| Compound | Space group | Method | Result |
|---|---|---|---|
| Y₂Au | Pnma, orthorhombic | DFT-r2SCAN | mean Bader basin volume (Y) 18.6 Å³; mean Bader basin volume (Au) 42.1 Å³ |
| Ba₂Ca₃InAl₅ | P6̄m2, hexagonal | DFT-r2SCAN | interband ε2 (3 eV) 10; interband ε2 (5 eV) 4.9 |
| SrLaCoO4 | I4mm | DFT-HSE06 | calculated band gap 2.72 eV |
| Zr₅Ga₃O | P6₃/mcm, hexagonal | DFT-r2SCAN | field gradient Vzz (Ga) 5.32 ×10²¹ V/m²; field gradient's asymmetry (Ga) 0.00; quadrupole coupling size (Ga) 22.0 MHz; highest NQR line (Ga) 11.0 MHz; field gradient Vzz (O) -0.38 ×10²¹ V/m²; field gradient's asymmetry (O) 0.00 |
| Sr₂NiPt | Amm2, orthorhombic | DFT-r2SCAN | unscreened plasma energy of free electrons 2.74 eV; least unscreened plasma energy over polarisations 2.07 eV; lowest plasmon 7.41 eV; sunlight absorbed by an opaque piece 53 %; daylight through a 10 nm film 37 %; width of hyperbolic range 0.00 eV |
| BaSrAu4 | P6/mmm | DFT-r2SCAN | volume 26.9 Å³/atom |
| NiIrPt2 | R3m | DFT-r2SCAN | elastic constant (C11) 468 GPa; elastic constant (C12) 196 GPa; elastic constant (C13) 172 GPa; elastic constant (C33) 388 GPa; elastic constant (C44) 81.0 GPa; elastic constant (C14) 19.9 GPa |
| ordered In₀.₇₅Ga₀.₂₅ | Fm3̄m, cubic | DFT-r2SCAN | electrons per atom (filled shells, Ga 4p) 1.7; band centre from the Fermi level (filled shells, Ga 4p) -3.45 eV |